formula	case	functional	remark	result
free-standing HfO2 slab (parent phase: polar orthorhombic Pca21, orientation: (101), cation layers: 12)	bulk polarization along c, pristine surfaces	r2SCAN+rVV10	not checked against measurements; it may have no barrier to the lower form; only metastable	mean Bader charge of the cations in cation layer 7 from the face the polarization points toward 2.66 e; mean Bader charge of the cations in cation layer 8 from the face the polarization points toward 2.66 e; mean Bader charge of the cations in cation layer 9 from the face the polarization points toward 2.66 e; mean Bader charge of the cations in cation layer 10 from the face the polarization points toward 2.67 e; mean Bader charge of the cations in cation layer 11 from the face the polarization points toward 2.64 e; mean Bader charge of the cations in cation layer 12 from the face the polarization points toward 2.59 e
a free-standing (011) film of 12 cation layers cut from polar orthorhombic (Pca21) ZrO2	polar axis c, with 3 H2O taken up on each face and 1 × (H⁺ taken off on the positive face and H⁺ added on the negative face) per 38 Å² cell	r2SCAN+rVV10	not checked against measurements	mean Bader charge of the cations in cation layer 7 from the face the polarization points toward 2.68 e; mean Bader charge of the cations in cation layer 8 from the face the polarization points toward 2.68 e; mean Bader charge of the cations in cation layer 9 from the face the polarization points toward 2.68 e; mean Bader charge of the cations in cation layer 10 from the face the polarization points toward 2.68 e; mean Bader charge of the cations in cation layer 11 from the face the polarization points toward 2.68 e; mean Bader charge of the cations in cation layer 12 from the face the polarization points toward 2.67 e
free-standing Hf0.5Zr0.5O2 slab (parent phase: polar orthorhombic Pca21, orientation: (101), cation layers: 8)	polar direction c, Hf/Zr/Hf/Zr plane sequence, per 37 Å² cell the positive face gains 1 Cl⁻ and the negative face an equal number of H⁺	r2SCAN+rVV10	not checked against measurements	mean Bader charge of the cations in cation layer 7 from the face the polarization points toward 2.67 e; mean Bader charge of the cations in cation layer 8 from the face the polarization points toward 2.60 e
a free-standing (01-12) film of 7 cation layers cut from α (corundum, R-3c) Al2O3	indexed on a 4.8 × 4.8 × 13.0 Å cell, bare	r2SCAN+rVV10	not checked against measurements	average Bader charge on the cations of cation plane 7, counting from the surface of higher vacuum energy 2.50 e